{"formula": "Li-Ta co-doped wurtzite GaN with 4.17% Li and 4.17% Ta on the cation sites", "case": "σ = 0, monodomain, single SQS configuration, Ga44Li2Ta2N48", "xc": "DFT-LDA", "remark": "not checked against measurements", "piezoelectric tensor element e33 [C/m2]": 0.91, "piezoelectric tensor element e31 [C/m2]": -0.45, "piezoelectric tensor element e15 [C/m2]": -0.30, "clamped-film piezoelectric coefficient e31,f [C/m2]": -0.70}
{"formula": "ZrSiO4", "sg": "I41/amd", "case": "P–N complex (P(Si)–N(O)), ground-state configuration in each charge state", "xc": "r2SCAN meta-GGA", "remark": "the supercell may bias an open shell's anisotropy; not checked against measurements", "lowest of the three principal elastic dipole components, charge +1, Fermi level pinned to the VBM (positive = lattice dilation) [eV]": -2.4, "middle of the three eigenvalues of the elastic dipole P, charge state q = +1, Fermi level pinned at the VBM, P > 0 for expansion [eV]": 0.2, "elastic dipole tensor, max. principal value (q = +1, E_F at VBM, > 0 for expansion) [eV]": 3.1}
{"formula": "Si2Cl6 adsorbed on the Co/Si-terminated (100) surface of CoSi precovered with Co at 20.5 nm⁻²", "case": "cell cross-section 1.17 nm^2", "xc": "optB88-vdW//rev-vdW-DF2", "remark": "the same calculation in rev-vdW-DF2 missed its lab check on clean surfaces; it may split as it lands; an adsorbed state may be short-lived; it binds differently on the clean surface", "adsorption energy penalty vs. the clean surface (positive = weaker binding) [eV]": 0.76}
{"formula": "amorphous In-Zn oxide (In:Zn = 1:3)", "case": "O atom (bonded to 1 In and 3 Zn; 3.62 Å from the defect) at an O vacancy (charge +2; the missing O was bonded to 3 In and 1 Zn; nearest metals In at 2.0 Å, Zn at 2.3 Å, In at 2.4 Å, In at 2.7 Å and In at 3.5 Å)", "xc": "LAK on r2SCAN geometries", "remark": "such values missed their lab check; a learned potential made the glass; includes a lasting rearrangement of the glass", "nuclear quadrupole coupling constant C_Q of ¹⁷O [MHz]": 4.07}
{"formula": "H-Ge(110) surface with each top Ge atom singly terminated", "case": "etch step (*Ge)(*GeH)2Ge• + CH3Cl(g) → (*Ge)(*GeH)2GeCl + CH3(g) (the dangling bond taking Cl from CH3Cl), supercell cross-section 1.36 nm²", "xc": "transition-state theory on r2SCAN+rVV10", "remark": "this method missed its lab check on barriers; semilocal DFT tends to lower or remove radicals' barriers", "log₁₀[r(1 Torr, 25 °C)/s⁻¹] for reaction from the gas phase (r per free site)": 0.7, "log₁₀[r(1 Torr, 250 °C)/s⁻¹] for reaction from the gas phase (r per free site)": 2.0, "log₁₀[r(1 Torr, 600 °C)/s⁻¹] for reaction from the gas phase (r per free site)": 3.0, "decadic logarithm of the barrier-crossing rate constant in s⁻¹ from the adsorbed state at 25 °C": 6.8, "decadic logarithm of the barrier-crossing rate constant in s⁻¹ from the adsorbed state at 250 °C": 9.2}
{"formula": "bare anatase TiO2(101)", "case": "ordered monolayer of the carboxylic acid C7H5F9O2 (R-COOH → RCOO* + H*, R = 1H,1H,2H,2H-perfluorohexyl, H* on a surface anion), 2.58 molecules per nm², 1 per cell", "xc": "rev-vdW-DF2", "remark": "this kind of calculation missed its lab check", "molecular layer thickness, taken as the vertical distance from the uncoated surface's top atom to the layer's top atom, H not counted [Å]": 7.3}
{"formula": "substitutional Zr on the Ni site 0.7 Å below the Ni-terminated δ-Ni2Si(100) surface", "case": "shortest axis b, longest axis c", "xc": "r2SCAN+rVV10 on rescaled rev-vdW-DF2 geometries", "remark": "the same calculation in rev-vdW-DF2 missed its lab check on pure metals; the clean slab may be magnetic", "Zr-for-Ni substitutional energy E_subst (reference states: pure solid Zr, pure ferromagnetic solid Ni) [eV]": 0.31}
{"formula": "bare InP(110)", "case": "reaction AlMe3 → AlMe2* + Me* (dissociative adsorption), 1.47 nm² cell", "xc": "HSE06-D3(BJ)//r2SCAN+rVV10", "remark": "not checked against measurements", "adsorption energy before reaction (negative if bound) [eV]": -1.58, "overall reaction energy, from the separated reactants to the product [eV]": -1.52, "reaction energy at the most stable site found, from separated reactants to product [eV]": -1.59}
{"formula": "TS for the homogeneous vapor-phase exchange of ligands that converts Si(CH2CH3)2(CH3)2 and Zn(C2H5)2 into Si(CH2CH3)3(CH3) and Zn(C2H5)(CH3)", "case": "S = 0 pathway", "xc": "ωB97X-D3(BJ)", "distance between the Si and C atoms of the bond being broken [Å]": 2.39, "Si–C Mayer BO (bond being broken)": 0.42, "distance between the Zn and C atoms of the bond being broken [Å]": 2.10, "Zn–C Mayer BO (bond being broken)": 0.56, "length of the developing silicon–carbon bond [Å]": 2.43, "Mayer bond order of the developing silicon–carbon bond": 0.41}
{"formula": "α-cristobalite SiO2(101) with a single-silanol density of 4.9 nm⁻²", "case": "band of the Hf-N stretch of N bonded to two C and Hf (mixed with the skeletal bend at N bonded to two C and Hf; rock of CH3 bonded to N; 2 modes per cell) at the reacting site after the step Ge-O-H* + Hf(NMe2)4 → Ge-O-Hf(NMe2)3* + HNMe2 (earlier: GeCl4 binds at O-H and loses Cl as HCl, then H2O replaces the grafted group's Cl with OH, releasing HCl (three times)), supercell cross-section 1.6 nm²", "xc": "r2SCAN+rVV10", "remark": "not checked against measurements; the product may have lower forms", "absolute IR intensity A per cell (E-field perpendicular to the surface) [km/mol]": 10}
{"formula": "gaseous GeMe(OH)3", "case": "name: trihydroxy(methyl)germane", "xc": "binary-encounter-Bethe (BEB) theory on G0W0 levels//ωB97X-D3(BJ)", "remark": "not checked against measurements", "total electron-impact ionization cross section at 100 eV [Å²]": 11.9, "total electron-impact ionization cross section at 200 eV [Å²]": 9.85, "total electron-impact ionization cross section at 500 eV [Å²]": 5.98, "total electron-impact ionization cross section at 1000 eV [Å²]": 3.67}
{"formula": "GaInZnO4", "sg": "R3m", "case": "O-site As, direction-averaged, ordered crystal model, O site in a 1 Ga/3 Zn coordination shell, defect charge q = -1, phonon-electron scattering omitted", "xc": "HSE06 (partly with r2SCAN force constants) + T-matrix and Boltzmann transport", "remark": "the same calculation in r2SCAN missed its lab check on dopants that give free carriers; the defect's scattering is probably a little low; the change in the bonds probably reaches beyond the atoms calculated; the real, disordered material conducts heat much less well", "defect concentration for a 10% reduction in lattice thermal conductivity at 300 K [cm⁻³]": 1.5e+19, "defect concentration for a 50% reduction in lattice thermal conductivity at 300 K [cm⁻³]": 4.2e+20}
{"formula": "bare Ir(111)", "case": "C atom (bonded to 3 H and C) of intact adsorbed HNEtMe, coverage 0.98 per nm²", "xc": "PBEsol ΔSCF on r2SCAN+rVV10 geometries", "remark": "its lab check passed, but had no case like this", "C 1s binding energy (referenced to the Fermi level, calibrated to one measured line) [eV]": 284.38}
{"formula": "solid Os(C5Me5)(C10H11) (C10H11 has SMILES [CH2-]C(C)=Cc1ccccc1)", "case": "molecular crystal, space group P21/c, Z = 4 in the primitive cell, hypothetical structure based on the Ru analogue", "xc": "rev-vdW-DF2", "Os-C bond length (avg.) [Å]": 2.215, "shortest non-bonded C...H distance between molecules [Å]": 2.64, "minimum intermolecular H–H distance [Å]": 2.15, "minimum intermolecular C–C distance [Å]": 3.49}
{"formula": "diamond cubic Si", "sg": "Fd-3m", "case": "Pt on Si's site next to interstitial Li, charge -1, spin 1, about Cs symmetry, nucleus: Pt with 4 Si at 2.32 to 2.35 Å and 1 Li at 2.45 Å, part of the defect and with the most spin", "xc": "HSE06 hybrid DFT", "remark": "transition-metal guests' couplings missed their lab check; the ground state is unsure; sensitive to the k-mesh; much of the isotropic part may be the PAW potential's error; rough, as it's sensitive to the k-mesh; the orbital term is left out, and may be large", "platinum-195 hyperfine interaction principal value of least magnitude [MHz]": 77.0, "¹⁹⁵Pt principal hyperfine coupling constant (second largest in magnitude) [MHz]": 78.0, "platinum-195 hyperfine interaction principal value of largest magnitude [MHz]": -269, "core-polarization term of ¹⁹⁵Pt A_iso [MHz]": -175}
{"formula": "isolated slab with 6 metal-atom layers built from bulk P21/c HfO2 in the (001) orientation", "case": "2×1 cell, bare, 2 In_Hf + 1 V_O per 53 Å² cell, dopants in the second cation layer", "xc": "LDA on r2SCAN+rVV10 geometries", "remark": "the same calculation in r2SCAN+rVV10 missed its lab check", "In segregation energy relative to the film centre, negative when favourable [eV per In]": -0.146}